Compound  Symmetry  Case  Theory  r_min(Bi–O), charge state q = +2 [angstrom]  Δr(Bi) from the lattice site, q = +2 [angstrom]  r_min(Bi–O), charge state q = 0 [angstrom]  Δr(Bi) from the lattice site, q = 0 [angstrom]  r_min(Bi–O), charge state q = -2 [angstrom]  Δr(Bi) from the lattice site, q = -2 [angstrom]
Dy2O3  Ia-3  Bi on Dy's site, on the 8a site with 6 O neighbours at a mean 2.28 Å  HSE06  2.11  0.00  2.34  0.00  2.31  0.74